When vanadium replacing Si adjacent to Ge replacing Si in 4H-silicon carbide (P6₃mc, hexagonal) (4H polytype, charge +1, on the Si site with 4 C at 1.89 to 1.90 Å and the Si site with 4 C at 1.88 to 1.89 Å, atom: V with 4 C at 1.92 Å, part of the defect) is calculated with r2SCAN, the ground-state partial charge on vanadium from Bader analysis is 1.66 e. When V on Nb's site in NbAl3 (I4/mmm) is calculated with r2SCAN, the QTAIM atomic charge q(V) is 0.10 e, the atomic magnetic moment of vanadium is 0 μ_B, the defect relaxation volume is -4.8 Å3 and the d_min(V-Al) is 2.67 Å. When interstitial V in amorphous Ta₅₀Si₂₀N₃₀ (inserted into the largest voids, then relaxed, average over sites) is calculated with r2SCAN (remark: a learned potential made the glass), the Bader effective charge of V at its stable site, positive for electron loss is 0.92 e, the atomic volume of V at its relaxed site from Bader analysis is 10.0 Å3, the magnetic moment of V at rest is 0.2 μ_B and the relaxed NN distance around V is 1.99 Å. When V at an W site in a-W₂C (site average) is calculated with r2SCAN (remark: a learned potential made the glass), the Bader effective charge of V, positive for electron loss is 1.13 e, the V Bader volume is 9.6 Å3, the on-site magnetic moment of V is 0 μ_B and the d_min(V–X), X = any neighbouring atom is 2.09 Å. We ran r2SCAN on V on Pd's site in amorphous Pd80Si20 (mean over sites) (remark: a learned potential made the glass) and found that its Bader effective charge of V, positive for electron loss is 1.21 e, its V Bader volume is 10.3 Å3, its on-site magnetic moment of V is 1.90 μ_B and its d_min(V–X), X = any neighbouring atom is 2.54 Å.